monoclinic HfO2 (space group P21/c), La on Hf's site next to Ta on Hf's site, charge +1, spin 1/2, about C1 symmetry, nucleus: Hf with 7 O at 2.02 to 2.49 Å, 2.04 Å from the atom with the most spin by hybrid DFT (HSE06) → net spin within the atom's Voronoi cell -0.014 electrons, Ns↑ − Ns↓ in the atom's PAW sphere -0.001 electrons, Np↑ − Np↓ in the atom's PAW sphere -0.001 electrons, d-projected spin magnetization within the atom's PAW sphere -0.013 electrons
bixbyite yttrium oxide, Ni dopant on an Y site, charge 0, spin 1/2, on the Y site with 6 O at a mean 2.28 Å, about Ci symmetry, nucleus: Y with 6 O at 2.24 to 2.33 Å, 3.96 Å from the atom with the most spin, mean of 2 alike by hybrid DFT (HSE06) → net spin within the atom's Voronoi cell 0.000 electrons, Np↑ − Np↓ in the atom's PAW sphere -0.001 electrons
aluminum nitride, Y dopant on an Al site, charge +1, spin 1/2, about Cs symmetry, nucleus: Y with 5 N at 2.14 to 2.84 Å, part of the defect, 2.21 Å from the atom with the most spin by PBEsol on HSE06 geometries → net spin within the atom's Voronoi cell 0.046 electrons
zirconium silicate (space group I4_1/amd, No. 141), H at an interstitial site neighboring a P dopant on a Si site, charge -1, spin 1/2, about C1 symmetry, nucleus: Zr with 8 O at 2.20 to 2.36 Å, with the most spin by r²SCAN on HSE06 geometries (remark: this charge is never the stable one) → net spin within the atom's Voronoi cell 0.627 electrons
monoclinic zirconia, Ti dopant on a Zr site, charge -1, spin 1/2, about C1 symmetry, nucleus: Zr with 7 O at 2.08 to 2.27 Å, 3.45 Å from the atom with the most spin by PBEsol on HSE06 geometries → net spin within the atom's Voronoi cell 0.011 electrons
4H-SiC (space group P63mc), Be on Si's site next to F on C's site, 4H polytype, charge 0, spin 1/2, on the hexagonal site of Si and the quasi-cubic site of C, about C1 symmetry, nucleus: Si with 4 C at 1.84 to 1.91 Å, 3.12 Å from the atom with the most spin by DD-PBE0 on HSE06 geometries (remark: this charge is never the stable one) → net spin within the atom's Voronoi cell 0.016 electrons
monoclinic gallium oxide, Sn dopant on a Ga site neighboring a Ca dopant on a Ga site, charge +1, spin 1/2, on the Ga site with 6 O at a mean 2.00 Å and the Ga site with 6 O at a mean 2.00 Å, about C1 symmetry, nucleus: Sn with 6 O at 2.02 to 2.10 Å, part of the defect, 5.03 Å from the atom with the most spin by r²SCAN on HSE06 geometries → net spin within the atom's Voronoi cell 0.000 electrons
germanium, substitutional Cu, at the measured lattice, charge -1, spin 1, about C3v symmetry, nucleus: Ge with 4 Ge at 2.45 Å, 6.2 Å from the atom with the most spin, mean of 3 alike by PBEsol on HSE06 geometries (remark: the ground state is unsure; probably depends on the cell's size; sensitive to the k-mesh) → net spin within the atom's Voronoi cell 0.018 electrons
indium phosphide, antisite P on the In sublattice neighboring antisite P on the In sublattice, charge -1, spin 1/2, about C1 symmetry, nucleus: In with 4 P at 2.54 to 2.66 Å, 4.39 Å from the atom with the most spin by DD-PBE0 on HSE06 geometries (remark: this charge is never the stable one) → net spin within the atom's Voronoi cell 0.037 electrons
sinoite (disilicon dinitride oxide), vanadium dopant on a Si site, charge -1, spin 1, about C1 symmetry, nucleus: Si with 1 O at 1.63 Å and 3 N at 1.67 to 1.74 Å, 3.0 Å from the atom with the most spin by PBEsol on HSE06 geometries → net spin within the atom's Voronoi cell 0.012 electrons
α-Al2O3 (space group R-3c), Tc on Al's site, charge +1, spin 3/2, about C3 symmetry, nucleus: Tc with 6 O at 1.96 to 2.00 Å, part of the defect and with the most spin by r²SCAN on HSE06 geometries → net spin within the atom's Voronoi cell 2.330 electrons
silicon, substitutional Te neighboring substitutional C, charge +1, spin 1/2, about C3v symmetry, nucleus: Si with 4 Si at 2.34 to 2.41 Å, 3.76 Å from the atom with the most spin, mean of 6 alike by r²SCAN on HSE06 geometries (remark: sensitive to the k-mesh) → net spin within the atom's Voronoi cell 0.010 electrons
h-boron nitride, antisite N on the B sublattice neighboring an Al dopant on a B site, at the measured lattice, charge +1, spin 1/2, about C1 symmetry, nucleus: Al with 4 N at 1.74 to 2.04 Å, part of the defect, 2.75 Å from the atom with the most spin by PBEsol on HSE06 geometries → net spin within the atom's Voronoi cell 0.016 electrons
gallium arsenide, Ga monovacancy neighboring antisite As on the Ga sublattice, charge -2, spin 1/2, about Cs symmetry, nucleus: Ga with 4 As at 2.44 to 2.49 Å, 10.07 Å from the atom with the most spin by PBEsol on HSE06 geometries → net spin within the atom's Voronoi cell 0.009 electrons
A-type lanthanum oxide, Co dopant on a La site, charge -2, spin 1, about C1 symmetry, nucleus: La with 7 O at 2.33 to 2.99 Å, 3.43 Å from the atom with the most spin, mean of 2 alike by PBEsol on HSE06 geometries → net spin within the atom's Voronoi cell -0.004 electrons
gallium phosphide, Tc dopant on a Ga site, charge -1, spin 1/2, about C3v symmetry, nucleus: Ga with 4 P at 2.34 to 2.36 Å, 3.79 Å from the atom with the most spin, mean of 3 alike by r²SCAN on HSE06 geometries → net spin within the atom's Voronoi cell 0.003 electrons
magnesium oxide, Ti dopant on a Mg site neighboring a F dopant on an O site, charge 0, spin 3/2, about Cs symmetry, nucleus: F with 3 Mg at 2.00 to 2.04 Å and 1 Ti at 2.28 Å, part of the defect, 2.28 Å from the atom with the most spin by r²SCAN on HSE06 geometries → net spin within the atom's Voronoi cell 0.116 electrons
β-silicon nitride, Hf dopant on a Si site neighboring a Hf dopant on a Si site, charge -1, spin 1/2, about C1 symmetry, nucleus: Si with 4 N at 1.67 to 1.76 Å, 2.99 Å from the atom with the most spin by hybrid DFT (HSE06) → net spin within the atom's Voronoi cell 0.007 electrons, Ns↑ − Ns↓ in the atom's PAW sphere 0.001 electrons, Np↑ − Np↓ in the atom's PAW sphere 0.001 electrons, d-projected spin magnetization within the atom's PAW sphere 0.003 electrons
rutile tin dioxide (space group P4_2/mnm, No. 136), Nb dopant on a Sn site neighboring an In dopant on a Sn site, charge +1, spin 1/2, about Cs symmetry, nucleus: Nb with 6 O at 1.90 to 2.05 Å, part of the defect, 5.02 Å from the atom with the most spin by r²SCAN on HSE06 geometries → net spin within the atom's Voronoi cell -0.001 electrons
rutile TiO2 (space group P42/mnm), Os on Ti's site, charge +2, spin 1, about C2h symmetry, nucleus: Os with 6 O at 1.87 to 1.95 Å, part of the defect and with the most spin by hybrid DFT (HSE06) → net spin within the atom's Voronoi cell 1.328 electrons, Ns↑ − Ns↓ in the atom's PAW sphere 0.073 electrons, Np↑ − Np↓ in the atom's PAW sphere 0.011 electrons, d-projected spin magnetization within the atom's PAW sphere 1.360 electrons, f-electron spin density integrated over the atomic PAW sphere -0.017 electrons
HfSiO4 (space group I41/amd), Ti on Hf's site, charge +1, spin 1/2, about C1 symmetry, nucleus: Hf with 8 O at 2.06 to 2.32 Å, 2.13 Å from the atom with the most spin by PBEsol on HSE06 geometries → net spin within the atom's Voronoi cell -0.008 electrons
antiferrodistortive strontium titanate, Os dopant on a Ti site, charge 0, spin 1, about C1 symmetry, nucleus: Os with 6 O at 1.93 to 2.00 Å, part of the defect and with the most spin by hybrid DFT (HSE06) (remark: some of the distortion may be the host's own) → net spin within the atom's Voronoi cell 1.373 electrons, Ns↑ − Ns↓ in the atom's PAW sphere 0.067 electrons, Np↑ − Np↓ in the atom's PAW sphere 0.010 electrons, d-projected spin magnetization within the atom's PAW sphere 1.391 electrons, f-electron spin density integrated over the atomic PAW sphere -0.012 electrons
ordered Hf0.5Zr0.5O2 (space group Pc, No. 7), H at an interstitial site neighboring an Al dopant on a Zr site, polar orthorhombic phase, Hf and Zr in alternate (001) planes, charge -1, spin 1/2, about C1 symmetry, nucleus: Hf with 7 O at 2.06 to 2.24 Å, 3.45 Å from the atom with the most spin by hybrid DFT (HSE06) (remark: this charge is never the stable one) → net spin within the atom's Voronoi cell 0.015 electrons, Ns↑ − Ns↓ in the atom's PAW sphere 0.001 electrons, d-projected spin magnetization within the atom's PAW sphere 0.013 electrons
α-quartz silica (space group P3_221, No. 154), Ga dopant on a Si site neighboring a Ga dopant on a Si site, charge -1, spin 1/2, about C1 symmetry, nucleus: Si with 4 O at 1.59 to 1.62 Å, 3.4 Å from the atom with the most spin by PBEsol on HSE06 geometries → net spin within the atom's Voronoi cell 0.000 electrons